DFT results

crystal  space group  case  functional  result
ZnMnAsO  P4/nmm, no. 129  -  PBEsol+DMFT  largest long-lived d-shell local moment in the paramagnetic state 4.613 Bohr magnetons; largest instantaneous d-shell magnetic moment 4.655 Bohr magnetons
ScNi2Pt2Zn  Imm2  -  PBEsol+DMFT  largest long-lived d-shell local moment in the paramagnetic state 0.114 Bohr magnetons; largest instantaneous d-shell magnetic moment 1.007 Bohr magnetons; quasiparticle mass enhancement 1/Z 1.399
MgNiIn<sub>5</sub>  P4/mmm, no. 123  neutral vacancy on the In sublattice (V<sub>In</sub>) (11-fold site), 28-atom cell  PBEsol+DMFT  largest long-lived d-shell local moment in the paramagnetic state 0.061 Bohr magnetons; largest instantaneous d-shell magnetic moment 0.959 Bohr magnetons
V<sub>4</sub>AgS<sub>8</sub>  I-4m2, no. 119  -  PBEsol+DMFT  largest long-lived d-shell local moment in the paramagnetic state 0.693 Bohr magnetons; largest instantaneous d-shell magnetic moment 1.927 Bohr magnetons; quasiparticle mass enhancement 1/Z 1.667
Cr<sub>2</sub>WMoN<sub>4</sub>  P3m1, no. 156  -  PBEsol+DMFT  largest long-lived d-shell local moment in the paramagnetic state 0.978 Bohr magnetons; largest instantaneous d-shell magnetic moment 2.100 Bohr magnetons
B2 NiMn  Pm-3m  -  PBEsol+DMFT  largest long-lived d-shell local moment in the paramagnetic state 3.637 Bohr magnetons; largest instantaneous d-shell magnetic moment 3.770 Bohr magnetons
(100)-oriented ThCr2Si2-type ErFe2Ge2 surface  I4/mmm  5.9 Å thin film  PBEsol+DMFT  largest long-lived d-shell local moment in the paramagnetic state 1.436 Bohr magnetons; largest instantaneous d-shell magnetic moment 2.110 Bohr magnetons; quasiparticle mass enhancement 1/Z 3.234
CoPt<sub>3</sub>  -  (111) film, about 11 Å thick, with Fe for the outermost Co  PBEsol+DMFT  largest long-lived d-shell local moment in the paramagnetic state 2.999 Bohr magnetons; largest instantaneous d-shell magnetic moment 3.126 Bohr magnetons
ScCoNiGa  F-43m, no. 216  -  PBEsol+DMFT  largest long-lived d-shell local moment in the paramagnetic state 0.507 Bohr magnetons; largest instantaneous d-shell magnetic moment 1.467 Bohr magnetons
Zr<sub>3</sub>Co<sub>8</sub>Ni  Cm, no. 8  neutral Zr-on-Co antisite defect (Zr<sub>Co</sub>) (site 1 of 4), 36-atom cell  PBEsol+DMFT  largest long-lived d-shell local moment in the paramagnetic state 0.432 Bohr magnetons; largest instantaneous d-shell magnetic moment 1.505 Bohr magnetons
PdF4  Cmce  sheet, 3 layers  PBEsol+DMFT  largest long-lived d-shell local moment in the paramagnetic state 0.054 Bohr magnetons; largest instantaneous d-shell magnetic moment 1.031 Bohr magnetons
Zr2Co2Al  Immm  (100) surface, 6.0 Å film  PBEsol+DMFT  largest long-lived d-shell local moment in the paramagnetic state 0.146 Bohr magnetons; largest instantaneous d-shell magnetic moment 1.441 Bohr magnetons; quasiparticle mass enhancement 1/Z 1.147
Sc<sub>4</sub>Rh<sub>2</sub>Ga  R-3m, no. 166  -  PBEsol+DMFT  largest long-lived d-shell local moment in the paramagnetic state 0.000 Bohr magnetons; largest instantaneous d-shell magnetic moment 1.190 Bohr magnetons; quasiparticle mass enhancement 1/Z 1.015
MgNi<sub>4</sub>As<sub>2</sub>  P4<sub>2</sub>/mnm, no. 136  (001) surface, 3.7 Å film  PBEsol+DMFT  largest long-lived d-shell local moment in the paramagnetic state 0.206 Bohr magnetons; largest instantaneous d-shell magnetic moment 0.995 Bohr magnetons; quasiparticle mass enhancement 1/Z 1.723
Sc<sub>4</sub>TiSb<sub>5</sub>  I4/mmm, no. 139  (001) surface, 14.4 Å film  PBEsol+DMFT  largest long-lived d-shell local moment in the paramagnetic state 0.371 Bohr magnetons; largest instantaneous d-shell magnetic moment 1.651 Bohr magnetons; quasiparticle mass enhancement 1/Z 1.233
MgNiP  P6<sub>3</sub>/mmc, no. 194  Te-for-P substitution (Te<sub>P</sub>), 1 in 8  PBEsol+DMFT  largest long-lived d-shell local moment in the paramagnetic state 0.081 Bohr magnetons; largest instantaneous d-shell magnetic moment 0.954 Bohr magnetons